Calculated properties

compound & case & functional & remark & energy relative to the bulk rutile (P42/mnm) phase [meV per cation] & energy of the crystal that it was cut from relative to the bulk rutile (P42/mnm) phase [meV per cation] \\
\hline
a free-standing (001) film of 7 cation layers cut from α-PbO2-type (Pbcn) TiO2 & indexed on a 4.5 × 5.5 × 4.9 Å cell, bare & r²SCAN on r²SCAN+rVV10 geometries & not checked against measurements; these methods wrongly put other TiO2 phases below rutile & 274.7 & -19.5 \\